[r²SCAN] Ta2VB4(001) surface (Immm): electron work function = 4.26 eV
[r²SCAN] La2Sn5(171) surface (Cmmm): electron work function = 3.52 eV
[r²SCAN] BiGaO4(021) surface (Cmmm): electron work function = 6.41 eV
[r²SCAN+rVV10] gallium bismuthide (GaBi) (P4/nmm), (103) facet: electron work function = 4.16 eV